{"compound": "In3Te4", "space_group": "R-3m, #166", "system": "In-site Ge (site 1 of 2), 1 in every 12 substituted", "method": "SG4", "density of states within about 0.4 eV of the Fermi level [states/eV per atom]": 0.253}
{"compound": "HfCrN", "space_group": "P4/nmm, #129", "system": "(100) surface, 9.3 Å thick film", "method": "MS1", "remark": "doubtful", "density of states within about 0.2 eV of the Fermi level [states/eV per atom]": 0.346, "spin polarisation near the Fermi level [%]": 13.75, "largest spin moment on one atom [μB]": 2.504}
{"compound": "BaLaTe2", "space_group": "P63/mmc", "system": "neutral Ba vacancy, 32-atom cell, from the pure elements", "method": "MACE-MPA-0 (machine-learned potential)", "defect formation energy [eV]": 1.64}
{"compound": "Sr3LaPd4", "space_group": "P4/mmm", "system": "neutral Sr interstitial, 32-atom cell, from the pure elements", "method": "vdW-DF2", "remark": "doubtful: it includes the strain energy of another functional's geometry", "defect formation energy [eV]": 4.88}
{"compound": "L21 ScPd2Al", "system": "(110) surface, 6.7 Å thick film", "method": "r2SCAN", "surface energy [J/m²]": 1.36}
{"compound": "Ga2AlN2P", "space_group": "Imm2, #44", "system": "neutral P-on-N antisite, 30-atom host supercell, chemical potentials taken from the elemental phases", "method": "mBEEF", "remark": "doubtful: it includes the strain energy of another functional's geometry", "defect formation energy [eV]": 1.22}
{"compound": "2H-VS2", "system": "two-dimensional (2D) nanosheet, 4 layers thick", "method": "LDA", "density of states within about 0.2 eV of the Fermi level [states/eV per atom]": 1.007, "largest spin moment on one atom [μB]": 0.002}
{"compound": "Ga3Al2P4Sb", "space_group": "Cm", "system": "(010) surface, 7.9 Å film", "method": "HISS", "remark": "doubtful: it includes the strain energy of another functional's geometry", "surface energy [J/m²]": 0.86}
{"compound": "ZrCu6Ga6", "space_group": "C2/m, #12", "system": "neutral Ga vacancy (site 1 of 3), periodic cell with 26 atoms", "method": "HSE06", "density of states within about 0.4 eV of the Fermi level [states/eV per atom]": 0.283}
{"compound": "Hf2ZrTiSe8", "space_group": "P1, #1", "method": "r²SCAN+D3(BJ)", "lattice constant a [Å]": 3.715, "lattice constant b [Å]": 6.429, "lattice constant c [Å]": 12.84}
{"compound": "La2BiTe", "space_group": "I41/amd, #141", "system": "(110) surface, 9.2 Å thick film", "method": "HSE06", "remark": "doubtful: it includes the strain energy of another functional's geometry", "surface energy [J/m²]": 0.83}
{"compound": "Ag3Sn", "space_group": "I4/mmm, #139", "system": "Ag-site Cd (site 1 of 2), 1 in every 24 substituted", "method": "r2SCAN", "density of states within about 0.4 eV of the Fermi level [states/eV per atom]": 0.288}
{"compound": "La2YLuO6", "space_group": "P21/c, #14", "system": "Lu-site Mg, 1 in every 4 substituted", "method": "PBEsol", "remark": "doubtful: the moment doesn't fit the electron count, so bands are partly filled on this k-mesh", "net spin moment of the cell [μB]": 0.856, "largest spin moment on one atom [μB]": 0.056}
{"compound": "TaNb2Mo3", "space_group": "P4/mmm, #123", "system": "(110) surface, 9.0 Å thick film", "method": "PBEsol", "density of states within about 0.2 eV of the Fermi level [states/eV per atom]": 0.895}
{"compound": "Sc4CNO2", "space_group": "I4/mmm", "method": "SevenNet-0 (machine-learned potential)", "shear modulus (Hill average) [GPa]": 91.65, "Young's modulus (Hill average) [GPa]": 235.3, "elastic constant C11 [GPa]": 305.3, "elastic constant C12 [GPa]": 130.0, "elastic constant C13 [GPa]": 96.49, "elastic constant C33 [GPa]": 379.5}
{"compound": "Ti5Si3", "space_group": "P63/mcm, #193", "system": "Si-site Sn, 1 in every 12 substituted", "method": "r²SCAN+rVV10", "density of states within about 0.4 eV of the Fermi level [states/eV per atom]": 0.654}